| Crystal | Symmetry | Method | Result |
|---|---|---|---|
| Ac2CoReO6 | P21/c | r2SCAN | magnetic moment 0.00 μB per atom |
| NaYbAu2 | Cmcm | PBE | E_f -0.56 eV per atom |
| divanadium trioxide (V2O3) | Ibca | r2SCANh | magnetic moment 0.40 μB per atom |
| FeMo(SO4)3 | R-3 | HSE06 | volume per atom 13.6 Å3/atom |
| Au3I2Br | C2/m | optB86b-vdW | E_f 0.03 eV per atom |
| Ra2AcBiO6 | Fm-3m | r2SCANh | calculated minimum direct energy gap 3.85 eV; ρ_calc 8.95 g/cc; decomposition energy ΔEd (compound minus competing phases) 15 meV per atom |
| Lu3Mg2ZnGa3 | Amm2 | r2SCAN | K0 74 GPa |
| AuRhTeBr2 | P21/m | r2SCAN+rVV10 | E_f -0.38 eV per atom |